Calculated properties

Calculations on hexagonal PtAuAg2 in P-6m2 with SevenNet-0 (machine-learned potential) yield a frequency of the lowest Γ-point optical mode (negative values denote imaginary frequencies) of 27.08 cm⁻¹.
With PBEsol, we obtain for orthorhombic Ag2ZnSiS4 in Pmn2_1 (+1% biaxial strain in the (001) plane) a frequency of the lowest Γ-point optical mode (negative values denote imaginary frequencies) of 36.23 cm⁻¹.
With rVV10, we obtain for trigonal TiMoS3Se in P3m1 (+1.5% uniaxial strain along [11-20]) a frequency of the lowest Γ-point optical mode (negative values denote imaginary frequencies) of 25.77 cm⁻¹.
Calculations on monoclinic Na2ThPbSeS3 in Pm with SevenNet-0 (machine-learned potential) yield a frequency of the lowest Γ-point optical mode (negative values denote imaginary frequencies) of 38.57 cm⁻¹.
With r²SCAN, we obtain for tetragonal IrCuZnAl in I-4m2 (on the lattice of IrCuZnGa) a frequency of the lowest Γ-point optical mode (negative values denote imaginary frequencies) of 100.9 cm⁻¹.
With HSE06, we obtain for rhombohedral LiSc2NbO6 in R3 a frequency of the lowest Γ-point optical mode (negative values denote imaginary frequencies) of 157.6 cm⁻¹.
Calculations on orthorhombic SiS2 in Ibam (-3% uniaxial strain along [100]) with PET-MAD-S 1.6+D3(BJ) (machine-learned potential) yield a frequency of the lowest Γ-point optical mode (negative values denote imaginary frequencies) of 85.56 cm⁻¹.
Calculations on Zr4C2SbP in P-6m2 with HSE06 yield a frequency of the lowest Γ-point optical mode (negative values denote imaginary frequencies) of 85.75 cm⁻¹.
With rVV10, we obtain for HfZr4Se10 in P-3m1 a frequency of the lowest Γ-point optical mode (negative values denote imaginary frequencies) of 13.78 cm⁻¹.
With PBEsol, we obtain for Cs4Pt2S2TeSe in Cm a frequency of the lowest Γ-point optical mode (negative values denote imaginary frequencies) of 34.96 cm⁻¹.
Calculations on Li4Cl3Br in Pm-3m with HSE06 yield a frequency of the lowest Γ-point optical mode (negative values denote imaginary frequencies) of 95.54 cm⁻¹.
Calculations on tetragonal Y2RuZn in P4/mmm with PBEsol yield a frequency of the lowest Γ-point optical mode (negative values denote imaginary frequencies) of 97.63 cm⁻¹, an ab-plane electron-phonon resistivity at 300 K of 18.86 μΩ-cm, a phonon contribution to the c-axis resistivity at 300 K of 18.19 μΩ-cm, a dimensionless electron–phonon coupling λ_el-ph of 0.440 and a mean free path of electrons at 300 K of 6.351 nm.
Calculations on orthorhombic GaAlAsSb in Pmc2_1 with LDA yield a frequency of the lowest Γ-point optical mode (negative values denote imaginary frequencies) of 45.85 cm⁻¹.
With PET-OMAD-S (machine-learned potential), we obtain for trigonal LaAgCdP2 in P3m1 a frequency of the lowest Γ-point optical mode (negative values denote imaginary frequencies) of 67.41 cm⁻¹, a mean phonon thermal conductivity κ_ph at a temperature of 300 K of 2.218 W/mK, a lattice thermal conductivity perpendicular to the c axis at 300 K of 2.632 W/mK, a lattice thermal conductivity κ_L along c at 300 K of 1.390 W/mK and a directionally averaged lattice thermal conductivity at 300 K without isotope scattering of 2.232 W/mK.
Calculations on rhombohedral BaNi3 in R-3m with HSE06 yield a frequency of the lowest Γ-point optical mode (negative values denote imaginary frequencies) of -170.7 cm⁻¹.
Calculations on orthorhombic Ti5Co in Cmmm with MACE-MPA-0 (machine-learned potential) yield a frequency of the lowest Γ-point optical mode (negative values denote imaginary frequencies) of 74.99 cm⁻¹.
Calculations on BaSnO3 in R-3c with r²SCAN (remark: doubtful: this method may have relaxed the cell to another structure than the given one) yield a frequency of the lowest Γ-point optical mode (negative values denote imaginary frequencies) of 131.6 cm⁻¹.
Calculations on monoclinic BaSr2CaSe4 in P2/m (-3% uniaxial strain along [100], other dimensions held) with PET-OMAD-S+D3(BJ) (machine-learned potential) yield a frequency of the lowest Γ-point optical mode (negative values denote imaginary frequencies) of 56.70 cm⁻¹.
Calculations on LaSF in P63/mmc with PBEsol yield a frequency of the lowest Γ-point optical mode (negative values denote imaginary frequencies) of 82.06 cm⁻¹, a mean phonon thermal conductivity κ_ph at a temperature of 300 K of 4.248 W/mK, a lattice thermal conductivity perpendicular to the c axis at 300 K of 4.619 W/mK, a lattice thermal conductivity κ_L along c at 300 K of 3.505 W/mK and a directionally averaged lattice thermal conductivity at 300 K without isotope scattering of 4.252 W/mK.
Calculations on monoclinic Ga5AsSb4 in Cm with PBEsol yield a frequency of the lowest Γ-point optical mode (negative values denote imaginary frequencies) of 49.09 cm⁻¹.
With MACE-MPA-0 (machine-learned potential), we obtain for tetragonal Ti2TaPd in P4/mmm a frequency of the lowest Γ-point optical mode (negative values denote imaginary frequencies) of 118.8 cm⁻¹.
Calculations on triclinic antimony tribromide in P-1 with HSE06+D3(BJ) yield a frequency of the lowest Γ-point optical mode (negative values denote imaginary frequencies) of 44.22 cm⁻¹.
Calculations on ilmenite-type calcium stannate (-1% uniaxial strain along [11-20]) with PBEsol yield a frequency of the lowest Γ-point optical mode (negative values denote imaginary frequencies) of 151.3 cm⁻¹.
With HSEsol, we obtain for TiZn2Si in P4/mmm (-2% biaxial strain in the (001) plane) a frequency of the lowest Γ-point optical mode (negative values denote imaginary frequencies) of 163.1 cm⁻¹.